A La–Cu defect pair (La_{Hf}–Cuᵢ) in baddeleyite-type hafnium oxide (lowest-energy configuration for each charge state) was studied in r2SCAN meta-GGA (remark: not checked against measurements), where its lowest principal value of the force dipole tensor at defect charge q = 0 (positive when it dilates the crystal) equals 16.0 eV, its median of the three elastic dipole tensor eigenvalues for the defect with charge 0 (positive when the crystal tends to expand) equals 22.8 eV and its largest principal value of the elastic dipole tensor in charge state 0 (positive for lattice expansion) equals 34.1 eV. 3-atom Re cluster supported on α-cristobalite SiO₂(101) with a single-silanol density of 4.9 nm⁻² (without surface reaction) was studied in GGA-PBEsol (remark: the same calculation in r2SCAN+rVV10 missed its lab check; may include a change of the surface itself; rests on an intact structure that is metastable against reacting with the surface; the flat form isn't level), where its heaped or upright form energy, taken relative to the flat-lying form equals 0.19 eV.